{"compound": "La3MnGaS7", "space_group": "P63", "method": "HSE", "remark": "not the ground state", "elastic constant C44 [GPa]": 35.99, "largest spin moment on one atom [μB]": 4.502, "Poisson's ratio (Hill average)": 0.278, "longitudinal speed of sound in a polycrystal [km/s]": 4.545, "transverse speed of sound in a polycrystal [km/s]": 2.521, "elastic Debye temperature [K]": 293.6}
{"compound": "orthorhombic Sc4CSe3", "space_group": "Cmmm", "method": "GGA-PBEsol", "bulk modulus [GPa]": 102}
{"compound": "orthorhombic Br4ICl3", "space_group": "Imm2", "method": "PBEsol+D3(BJ)", "electron effective mass [electron masses]": 1.37}
{"compound": "AlGa2N3", "space_group": "Cmc21", "system": "(100) surface, 4.7 Å film", "method": "r²SCAN", "electron affinity [eV]": 3.85}
{"compound": "monoclinic Sc6CN2", "space_group": "C2/m", "system": "(100) slab, 6.9-Å-thick slab", "method": "HSE", "calculated band gap [eV]": 0.00}
{"compound": "orthorhombic Pt3Au", "space_group": "Pmmm", "system": "neutral missing Pt atom (next to 4 Au and 8 Pt), cell size N_atoms = 32", "method": "r²SCAN", "density of states within about 0.4 eV of the Fermi level [states/eV per atom]": 1.183}
{"compound": "c-BAs", "system": "(110) slab, 11.8-Å-thick slab", "method": "r²SCAN", "electron affinity [eV]": 4.89}
{"compound": "monoclinic Mg3WO6", "space_group": "P21/c", "system": "Mo substituting for W, 1 out of 4", "method": "DSH", "calculated widest gap near the Fermi level [eV]": 5.282, "calculated gap between filled and empty levels [eV]": 5.282}
{"compound": "cubic NbSeI", "space_group": "F-43m", "system": "(001) slab, 10.7-Å-thick slab", "method": "HSE", "remark": "doubtful: it includes the strain energy of another functional's geometry", "surface energy [J/m²]": -0.04}
{"compound": "monoclinic Cd4Pt4SiGe3", "space_group": "Pm", "method": "r²SCAN", "mean distance from Si to its 4 nearest neighbours [Å]": 2.469, "mean distance from Ge to its 4 nearest neighbours [Å]": 2.593}
{"compound": "hexagonal Sc6IrSb2", "space_group": "P-62m", "system": "(10-10) slab, 19.8-Å-thick slab", "method": "HSE", "work function [eV]": 3.14}
{"compound": "tetragonal Fe2RhPd", "space_group": "P4/mmm", "system": "In substituting for Pd, 1 out of 8", "method": "r²SCAN", "density of states within about 0.4 eV of the Fermi level [states/eV per atom]": 0.577, "net spin moment of the cell [μB]": 0.000, "largest spin moment on one atom [μB]": 3.157}
{"compound": "orthorhombic AgCNS", "space_group": "Pnnm", "system": "Bi substituting for S, 1 out of 8", "method": "r²SCAN", "remark": "doubtful", "lattice constant c [Å]": 4.136}
{"compound": "tetragonal K2UO4", "space_group": "I4/mmm", "system": "neutral missing U atom, cell size N_atoms = 35", "method": "PBEsol+SOC", "remark": "doubtful: the moment doesn't fit the electron count, so bands are partly filled on this k-mesh", "net spin moment of the cell [μB]": 2.424, "largest spin moment on one atom [μB]": 0.797, "largest orbital moment on one atom, in size [μB]": 0.006}
{"compound": "hexagonal Mg2RuIn", "space_group": "P63/mmc", "method": "r²SCAN", "lattice constant a [Å]": 4.619, "lattice constant c [Å]": 8.358}
{"compound": "rhombohedral Sc4PdCu2Ga", "space_group": "R-3m", "system": "(10-10) slab, 5.3-Å-thick slab", "method": "GAM", "density of states within about 0.2 eV of the Fermi level [states/eV per atom]": 1.087}
{"compound": "trigonal IrAgCu2Al4", "space_group": "P3m1", "system": "neutral Al on the Ir site, 32-atom simulation cell, with respect to the elemental phases", "method": "PET-OMAD-S (machine-learned potential)", "formation energy [eV]": 2.96}
{"compound": "tetragonal Au8Sn", "space_group": "I4/mmm", "method": "vdW-DF2", "calculated band gap [eV]": 0.00}
{"compound": "triclinic Nb2W2Se7Te", "space_group": "P1", "method": "HSE03", "density of states within about 0.4 eV of the Fermi level [states/eV per atom]": 0.378}
{"compound": "Y2Co4GaGe3", "space_group": "P-4m2", "system": "In substituting for Ga, 1 in 4", "method": "r²SCAN", "density of states within about 0.4 eV of the Fermi level [states/eV per atom]": 0.725}
{"compound": "Hf4Bi5Sb3", "space_group": "Fmm2", "method": "GGA-PBEsol", "remark": "doubtful", "density of states within about 0.4 eV of the Fermi level [states/eV per atom]": 0.361}
{"compound": "tetragonal BaPd2GeAs", "space_group": "I4/mmm", "system": "neutral missing Pd atom (5-fold site), cell size N_atoms = 30", "method": "HSE", "density of states within about 0.4 eV of the Fermi level [states/eV per atom]": 0.314}
{"compound": "tetragonal CdCN2", "space_group": "I-42d", "system": "(110) slab, 13.8-Å-thick slab", "method": "HSE", "calculated smallest direct gap [eV]": 3.937}
{"compound": "monoclinic Zr2Ti4MoN7", "space_group": "C2/m", "method": "MS0", "density of states within about 0.4 eV of the Fermi level [states/eV per atom]": 0.413}
{"compound": "monoclinic Mg3Cd4S6Se", "space_group": "Cm", "system": "Ga substituting for Cd (site 1 of 4), 1 out of 8", "method": "mBEEF", "remark": "doubtful: it includes the strain energy of another functional's geometry", "substitution energy [eV]": 1.32}
{"compound": "MoAl", "system": "(100)-oriented film, around 8 Å in thickness", "method": "GGA-PBEsol", "lattice constant a [Å]": 3.199, "lattice constant b [Å]": 5.879, "mean distance to the nearest neighbour [Å]": 2.606, "height between the outermost atoms [Å]": 6.542}
{"compound": "hexagonal Zn7Al", "space_group": "P-6m2", "system": "neutral missing Al atom, 48-atom simulation cell, Zn-rich chemical potentials", "method": "HSE", "remark": "doubtful: it includes the strain energy of another functional's geometry", "formation energy [eV]": 0.43}
{"compound": "hexagonal Ca5Mg", "space_group": "P-62m", "system": "neutral Ca on the Mg site, 36-atom simulation cell, Ca-rich chemical potentials", "method": "HSE", "remark": "doubtful: it includes the strain energy of another functional's geometry", "formation energy [eV]": 0.30}
{"compound": "tetragonal In2Ga3AlAs6", "space_group": "P-4m2", "method": "HSE", "calculated widest gap near the Fermi level [eV]": 1.034, "calculated gap between filled and empty levels [eV]": 1.034}
{"compound": "Hf4InGaN2", "space_group": "P-6m2", "system": "(11-20) surface, 8.0 Å film", "method": "HSE", "calculated band gap [eV]": 0.00}
{"compound": "cubic MnAl", "space_group": "Pm-3m", "system": "(110) slab, 10.3-Å-thick slab", "method": "r²SCAN", "mean distance to the nearest neighbour [Å]": 2.608, "distance between the film's outermost nuclei [Å]": 8.942, "shortest distance between two atoms [Å]": 2.567}
{"compound": "hexagonal Mg6PtGa2", "space_group": "P-62m", "system": "Cu substituting for Pt, dopant: Cu, 25%", "method": "r2SCAN+rVV10", "density of states within about 0.4 eV of the Fermi level [states/eV per atom]": 0.321}